First-principles data

| Compound | Case | Theory | Remark | Result |
|---|---|---|---|---|
| the reaction Cu(cyclo[CH2CH2CHCHCH2CHCHCH])(hfac)* → Cu(hfac)* + cyclo[CH2CH2CHCHCH2CHCHCH]* on Al/Cu-terminated η2-CuAl(001) (axes b < c < a) | hfac: hexafluoroacetylacetonate | harmonic transition-state theory on rev-vdW-DF2 | this method missed its lab check on barriers; no saddle, and the path may rise further | log10 of the reverse reaction rate per site in s⁻¹ at unit coverages and 300 °C 9.9 |
| cleavage of the Zr–O bond by aqueous OH⁻ in the Zr(OH)₃-OZr(OH)₃ cluster model of ZrO₂ | 6 further explicit waters, etchant at 1 mol/L, hydrolysis | ωB97M-V/C-PCM//B3LYP-D4 | this method missed its lab check; the metal has fewer neighbors than in many solids, so may react far more easily than its film; the metal may hold too few waters; ωB97M-V's barriers on metals are below measured ones; forms with a further bridge, which can be much lower, were left out | overall free-energy barrier ΔG‡ (25 °C, largest climb from the reactants or any earlier minimum) 52.6 kJ/mol; log10 of the pseudo-first-order Eyring rate constant per bond in s⁻¹ at 25 °C and 1 mol/L etchant 3.6 |
| amorphous oxide of In and Ga in the atomic ratio 3:1 | O atom (bonded to 4 In; 2.83 Å from the defect) at interstitial H (charge -1; as H on metal; nearest metals In at 1.9 Å, In at 2.0 Å, Ga at 2.7 Å, In at 3.2 Å and In at 3.2 Å) | HSE06 on r2SCAN geometries | such values missed their lab check; a learned potential made the glass; usually not the lowest form at this charge; includes a lasting rearrangement of the glass | ¹⁷O QCC (C_Q) -0.99 MHz |
| β-Si₃N₄(0001) covered with NH₂ (6.0 nm⁻²) and NH (6.0 nm⁻²) | band of the antisymmetric N-H stretch of weakly hydrogen-bonded NH2 bonded to Hf and Si (one mode per cell) at the reacting site before the step N-Hf(NH2)(NEtMe)2* + NH3 → N-Hf(NH2)2(NEtMe)* + HNEtMe (earlier: Hf(NEtMe)4 binds at N-H and loses NEtMe as HNEtMe, then NH3 replaces the grafted group's NEtMe with NH2, releasing HNEtMe), 1.5 nm² cell | rev-vdW-DF2 | not checked against measurements | infrared band strength per cell for out-of-plane polarisation 0.3 km/mol |